Calculated properties

Task: estimate the HSE06//r2SCAN+rVV10 result for the removal of one surface atom as CH(g) on diamond(100)-(2×1), with one H on each dimer atom (1.01 nm² cell) (remark: not checked against measurements; an upper bound).
Answer: ΔE_removal at the most favorable site found, with any ligands drawn from the surface 11.13 eV

Q: What does HSE06//r2SCAN+rVV10 give for the removal of one surface atom as NH3(g) on GaN(10-10), with one OH on each top Ga and one H on each top N, after adsorbing 4.1 HCl per nm² (0.99 nm² cell) (remark: not checked against measurements; a rebuilt layer, which a real surface needn't reach; an upper bound)?
A: The ΔE_removal at the most favorable site found, with any ligands drawn from the surface is 1.47 eV.

Q: What does HSE06//r2SCAN+rVV10 give for the removal of one surface atom as HfCl4(g) on initially bare monoclinic HfO2 (-111) surface at a HCl coverage of 5.3 nm⁻² (1.31 nm² supercell) (remark: not checked against measurements; a rebuilt layer, which a real surface needn't reach; an upper bound)?
A: The ΔE_removal at the most favorable site found, with any ligands drawn from the surface is 5.33 eV.

Task: estimate the RPBE//r2SCAN+rVV10 result for the removal of one surface atom as SiO(g) on (100) surface of Si0.5Ge0.5, reconstructed p(2×2) with buckled dimers and initially bare, after adsorbing 3.3 O per square nanometre (1.23 nm² supercell) (remark: not checked against measurements; a rebuilt layer, which a real surface needn't reach; an upper bound; one random arrangement of the alloy).
Answer: ΔE_removal at the most favorable site found, with any ligands drawn from the surface 2.35 eV

Q: What does HSE06//r2SCAN+rVV10 give for the removal of one surface atom as GeF2(g) on Ge(100)-(2×1):H (one H on each dimer atom) with 4.7 H per nm² replaced by F (1.28 nm² supercell) (remark: not checked against measurements; an upper bound)?
A: The ΔE_removal at the most favorable site found, with any ligands drawn from the surface is 2.82 eV.

Task: estimate the rev-vdW-DF2//r2SCAN+rVV10 result for the removal of one surface atom as AuF(g) on Au(100) slab, initially bare, with F surface coverage of 11.9 atoms per square nanometre (1.34 nm² supercell) (remark: not checked against measurements; a rebuilt layer, which a real surface needn't reach; an upper bound).
Answer: ΔE_removal at the most favorable site found, with any ligands drawn from the surface 2.53 eV

Task: estimate the r2SCAN+rVV10 result for the removal of one surface atom as SiBr4(g) on initially bare Si(100), with buckled dimers (p(2×2)), after adsorbing 5.1 HBr per nm² (1.18 nm² cell) (remark: not checked against measurements; a rebuilt layer, which a real surface needn't reach; an upper bound).
Answer: ΔE_removal at the most favorable site found, with any ligands drawn from the surface 3.14 eV

Q: What does r2SCAN+rVV10 give for the removal of one surface atom as RuI3(g) on Ru(0001) slab, initially bare, with I surface coverage of 5.3 atoms per square nanometre (0.76 nm² supercell) (remark: not checked against measurements; an upper bound)?
A: The ΔE_removal at the most favorable site found, with any ligands drawn from the surface is 11.31 eV.